When a 3-atom Re cluster on hydroxylated α-Al2O3(0001), with 15.3 bridging OH per nm² (lowest heaped or upright form) is calculated with r2SCAN+rVV10, the shortest Re-Re internuclear distance in the cluster is 2.16 Å, the d<sub>min</sub> to surface O is 2.09 Å, the q<sub>B</sub>(cluster) is -0.01 e, the cluster-projected net spin moment, Hirshfeld scheme is 1.1 μB and the cluster–substrate binding energy excluding the relaxation of the detached cluster (positive = bound) is 2.81 eV.